DFT results

## Tm₂FeC₄ in Ibam, no. 72
PBEsol+DMFT at 600 K with a fixed double counting, paramagnetic results
remark: 4f levels left out; 4f moments left out
band gap of the paramagnetic state from DMFT: 0.0 eV
correlation-induced mass enhancement calculated with DMFT: 1.20
Sommerfeld parameter γ per f.u. in dynamical mean-field theory (DMFT): 2.5 mJ/(mol K²)
maximum DMFT instantaneous local moment √⟨m_z²⟩: 1.73 μ_B
DMFT long-time local moment along one axis in the paramagnetic state, maximum over sites: 0.10 μ_B

## MnZnAl2 in I4/mmm
r2SCAN meta-GGA results
heat of formation: -0.21 eV/atom

## KNiO₂ in P1̄, no. 2, double counting: following, bands: pbesol, kelvin: 600
PBEsol+DMFT at 600 K, paramagnetic results
PM-phase electronic gap within DMFT: 0.8 eV
DMFT long-time local moment along one axis in the paramagnetic state, maximum over sites: 0.99 μ_B
maximum DMFT instantaneous local moment √⟨m_z²⟩: 1.33 μ_B

## TeO₂ in Pnma, no. 62
r2SCAN+rVV10 results
heat of formation: -1.05 eV/atom
experimental value: TeO2 (P41212): formation enthalpy = -323.42 kJ/mol (298 K)

## CoGe₇ in P4̄3m, no. 215
r2SCAN meta-GGA results
magnetic moment: 0.00 μB/atom

## GeTaSe₄ in P2₁, no. 4
r2SCAN+rVV10 results
ρ: 6.83 g cm⁻³
cohesive energy: 4.42 eV/atom

## WFeB(102) in Pnma, no. 62
r2SCAN meta-GGA results
surface energy σ: 3.23 J/m2

## Ti₂Si₅ in Cmcm, no. 63
r2SCAN meta-GGA results
ρ: 3.51 g cm⁻³
signed distance to the hull of all other phases (positive above): 186 meV atom⁻¹
cohesive energy: 4.95 eV/atom
N(EF): 0.60 per eV per atom

## MgZn4Te5 in R3m, light: 520, lifetime: 1, gap: HSE06, bands: semilocal
AMSET (on r2SCAN's bands) results
electron mobility μn in the solar cell: 570.9 cm²/Vs
hole mobility in the cell: 68.8 cm²/Vs

## Co₂Ni in P3̄m1, no. 164
r2SCAN meta-GGA results
rigidity modulus: 72 GPa
E: 194 GPa

## MnRhZrO₅ in P2₁/c, no. 14
r2SCAN+U results
volume: 10.8 Å3/atom

## Cu₃AsP in Cmcm, no. 63
r2SCAN+rVV10 results
ρ: 6.55 g cm⁻³
signed distance to the hull of all other phases (positive above): 71 meV atom⁻¹
cohesive energy: 3.80 eV/atom
N(EF): 0.37 per eV per atom